{"compound": "UGeSe", "space_group": "I4/mmm", "system": "+1.5% [001] uniaxial strain, lateral dimensions fixed", "method": "HISS", "net spin moment [μB/atom]": 0.8}